First-principles data

| formula | space group | theory | result |
|---|---|---|---|
| NbVS3 | P-1 | r2SCAN+rVV10 | formation enthalpy -1.27 eV atom⁻¹ |
| Cr(BF₄)F₂ | C2/m, No. 12 | r2SCAN+U | maximum atomic magnetic moment μ_max 2.39 μ_B; magnetisation μ0M 0.00 T; energy advantage of parallel spin alignment over the best alternative arrangement -19 meV per magnetic atom |
| AgCuSF₆ | P1̄, No. 2 | r2SCAN+rVV10 | maximum atomic magnetic moment μ_max 0.75 μ_B; magnetisation μ0M 0.00 T; energy advantage of parallel spin alignment over the best alternative arrangement -29 meV per magnetic atom |
| Fe₂AlMoO₆ | R3, No. 146 | r2SCAN+U | computed VBM–CBM gap 1.73 eV |